Computed values

With PBE0-D3(BJ)//ωB97X-D3(BJ), we obtain for the gas-phase oxidative addition Ru(cod)(CO)2 + CH3CH2I → Ru(C2H5)(cod)I(CO)2 (cod: 1,5-cyclooctadiene) (remark: the same calculation in ωB97M-V missed its lab check on transition metals' reaction enthalpies) an enthalpy change of the reaction at 298 K of -133.0 kJ/mol.
With PBE0-D3(BJ)//ωB97X-D3(BJ), we obtain for the gas-phase ligand exchange Mo(CH2CHCH2)4 + Zn(C2H5)2 → Mo(CH2CHCH2)3(C2H5) + Zn(CH2CHCH2)(C2H5) (remark: not checked against measurements) an enthalpy change of the reaction at 298 K of 44.4 kJ/mol.